DFT results

formula, space group, theory, remark, result
MoNi3, Pmmn, DFT-r2SCAN, -, interband ε_2 at 0.5 eV 34; interband ε_2 at 0.75 eV 36; interband ε_2 at 1 eV 53; interband ε_2 at 1.25 eV 48; interband ε_2 at 1.5 eV 50; interband ε_2 at 2 eV 46
K₂Na₂Nb₂O₁₃Sm₄, "C2/c, No. 15", DFT-HSE06, 4f levels left out, computed VBM–CBM gap 5.5 eV